DFT results

CuI in P4/nmm was studied in HSE06, where its theoretical band gap equals 2.86 eV. Measurements on CuI (sphalerite, F-43m) find a band gap of 2.95 eV (298 K, direct).